DFT results

Compound & Space group & Theory & Interband ε2 (3 eV) & Interband ε2 (5 eV) \\
\hline
La2Ir4CuP3 & P-4m2 & r²SCAN & 12 & 9.4 \\